crystal & system & method & Ru–O separation at the saddle point for the bond that breaks [Å] & lower bound for the imaginary normal-mode frequency of the first-order saddle point [cm⁻¹] & zero-point correction to the activation energy measured from the separated reactants [eV] \\
\hline
Ru(0001), with a quarter layer of O in hcp hollows (2×2) & reaction RuO4 → RuO3* + O*, 1.01 nm² cell & r2SCAN+rVV10 & 2.18 & 66 & -0.04 \\